Calculated properties

| Compound | Symmetry | Case | Method | Remark | Result |
|---|---|---|---|---|---|
| amorphous mixed oxide of indium, gallium and zinc in the atomic proportions 1:3:2 | - | O atom (bonded to 1 In, 1 Ga and 1 Zn; 2.94 Å from the defect) at an O vacancy with one H 3.8 Å away (charge -1; as H on metal; the missing O was bonded to 3 Ga; the metals nearest to the vacant site are Ga at 1.4 Å, In at 2.1 Å, Zn at 2.4 Å, Ga at 3.3 Å and Ga at 3.4 Å) | LAK on r2SCAN geometries | such values missed their lab check; a learned potential made the glass; metals trap two of the electrons, and in HSE06 such forms are almost never as stable as charge +1 | ¹⁷O quadrupole coupling constant (C_Q) 4.70 MHz |
| BCl(NiPr2)⁻ formation by electron attachment to gas-phase BCl2(NiPr2) with loss of a neutral chlorine atom | - | - | r2SCAN-D4//ωB97X-D3(BJ) | not checked against measurements | thermochemical threshold at 0 K 4.59 eV |
| zincblende GaP | - | Ga-site vacancy (V_Ga), net spin 2 μB at charge -1 and 1 μB at charge -2 | HSE06 | such values missed their lab check | emission FWHM at 0 K for hole capture in charge state -2 0.12 eV |
| gas-phase proton-transfer reaction Pt(CH3O)F5 + CH3OH → Pt(CH3O)2F4 + HF | - | - | ωB97M-V on a saddle from the learned potential OrbMol-v2 | not checked against measurements; DFT didn't confirm this saddle; a species has a lower, rearranged form; strong spin-orbit coupling is left out | transition-state electronic energy relative to the separated reactants, triplet path, step 1 of 2 -13.4 kJ/mol |
| reaction CoCp(CO)2* → Co(CO)2* + (Cp)* on Co/Si-terminated CoSi(100) precovered with 14.1 Si per nm² | - | 1.56 nm² cell | harmonic transition-state theory on r2SCAN+rVV10//rev-vdW-DF2 | the same calculation in rev-vdW-DF2 missed its lab check on clean surfaces' barriers; the barrier may be too high, as the path starts above the reactants' lowest state; the surface itself rearranges; DFT didn't follow the whole path; the slab's lower magnetic state isn't used; may be too fast, as any rise to the separated fragments isn't counted | log10 of the reactive uptake coefficient per gas-surface collision at T = 300 °C 0.0 |
| rocksalt MgO | - | Li–Sc defect pair (Li_Mg–Sc_Mg), charge +1, spin 1/2, about Cs symmetry, nucleus: O with 1 Sc at 2.06 Å, 4 Mg at 2.09 to 2.14 Å and 1 Li at 2.22 Å, 3.01 Å from the atom with the most spin, mean of 2 alike | PBEsol on HSE06 geometries | HSE06, which gave the structure, may spread the hole too far | ¹⁷O isotropic hyperfine coupling constant -0.30 MHz; ¹⁷O dipolar hyperfine coupling T (A∥ = a_iso + 2T) -3.01 MHz; ¹⁷O CQ -0.84 MHz; Voronoi spin population of the atom 0.018 electrons |
| seventh intermediate in the aqueous cleavage of the Si-N bond of Si(NH2)2-NH in the ring Si(NH2)2NH(SiH2NH)3 (a cluster model of silicon nitride) by water (helped by H3PO4) | - | 3 further explicit waters, etchant at 1 mol/L, associative path; at this point: adduct | ωB97M-V/SMD//B3LYP-D4 | - | Wiberg bond index of the Si–N bond to the leaving group 0.45; IAO atomic charge at the Si centre 1.73 e; IAO atomic charge on the departing N atom -0.95 e; Wiberg bond index of the newly formed Si–O bond 0.71 |
| beta-Ga2O3 | C2/m | F on O's site next to Zn on Ga's site, charge +1, spin 1/2, on the Ga site with 4 O at a mean 1.84 Å and the O site with 3 Ga at a mean 1.91 Å, about C1 symmetry, nucleus: Zn with 3 O at 1.86 to 1.96 Å and 1 F at 2.02 Å, part of the defect, 1.96 Å from the atom with the most spin | DD-PBE0 on HSE06 geometries | - | Voronoi spin population of the atom 0.002 electrons |
| aqueous oxidation of the Si-H bond of Si-H at a corner of a ten-atom cage cut from silicon and capped with H, as on a (111) face (a cluster model of silicon) by ClO⁻ | - | 3 further explicit waters, etchant at 1 mol/L, multistep oxidation | r2SCAN-D4/SMD//B3LYP-D4 | this method missed its lab check; the change with temperature is unreliable; only the oxidant's O transfer was searched, and its Cl transfer may be much faster | log10 k (Eyring, per bond, k in s⁻¹, 80 °C, 1 M etchant) 3.1 |
| Ga-Zn-O in the amorphous phase (Ga:Zn at. ratio 2:1) | - | O atom (bonded to 2 Ga and 1 Zn; 3.58 Å from the defect) at interstitial H (charge +1; as a hydroxyl; nearest metals Ga at 2.4 Å, Ga at 2.6 Å, Zn at 2.6 Å, Ga at 2.6 Å and Zn at 3.2 Å) | r2SCAN | such values missed their lab check; a learned potential made the glass | ¹⁷O quadrupole coupling constant (C_Q) 5.11 MHz; η (EFG) 0.56 |
| aqueous oxidation of the Si-Si bond of Si(OH)3-SiH2BH3⁻ (a cluster model of boron-doped silicon) by H2O2 | - | 3 further explicit waters, etchant at 1 mol/L, an alternative to the lowest path found, multistep oxidation | PBE0-D3(BJ)/SMD//B3LYP-D4 | this method missed its lab check | maximum Gibbs energy rise from the reactants or any minimum to a later transition state at 25 °C 108.9 kJ/mol |
| CH3 adsorbate on a tetragonal WSi2(112) slab with Si termination and a pre-existing Si adlayer of 14.5 atoms/nm² | - | 1.24 nm² cell | optB88-vdW//rev-vdW-DF2 | the same calculation in rev-vdW-DF2 missed its lab check on clean surfaces; the surface itself rearranges; an adsorbed state may be short-lived; the search may have missed a lower arrangement of the layer | adsorption energy ΔE_ads (exothermic negative) -3.38 eV; ΔE_ads relative to the clean surface (positive = weaker adsorption) -0.51 eV |